| Crystal | Space group | measured | Method | Result |
|---|---|---|---|---|
| Ca1 Mg2 Sb2 | P$\bar{3}$m1 | density = 3.95 g/cm³ (Al2CaSi2 type, direct density measurement) | DFT-HSE06 | computed direct gap E$_g$^dir 2.05 eV; density 3.88 g/cm^3; formation energy with respect to competing phases -95 meV atom⁻¹ |
| Ru2 Ta1 Y1(210) surface | Fm$\bar{3}$m | - | DFT-r2SCAN | electron work function 3.47 eV |
| F9 Fe1 Ga2 | P$\bar{3}$m1 | - | HSEsol | E$_f$ -2.76 eV atom⁻¹ |
| Al1 U2 | C2/m | - | DFT-r2SCAN | degree of current spin polarization (negative when minority-spin dominated) 0.00 %; lowest plasma frequency ω$_p$ along any direction 2.46 eV; highest Drude plasma frequency along any direction 3.45 eV; ρ$_{0λ}$ 13.4 10⁻¹⁶ Ω m²; resistivity–mean free path product along the most favorable axis 9.7 10⁻¹⁶ Ω m²; worst-axis ρλ product 18.8 10⁻¹⁶ Ω m² |
| Cd2ZnTe2Se | Cmc21 | - | DFT-HSE06 | computed energy gap 1.67 eV |
| S1 Th1 | Fm$\bar{3}$m | density = 9.56 g/cm³ (cubic), cohesive energy = 6.55 eV per atom (heat of atomization) | DFT-r2SCAN | density 9.36 g/cm^3; formation energy with respect to competing phases -126 meV atom⁻¹; cohesive energy per atom 6.49 eV atom⁻¹; Fermi-level density of states 0.63 per eV per atom |
| Hf1 N24 V47 | Cm | - | DFT-r2SCAN | volume per atom 10.4 Å³/atom |
| Co47 Ga16 Ta1 | Fmm2 | - | DFT-r2SCAN | G-modulus 88 GPa; elastic modulus (E) 227 GPa |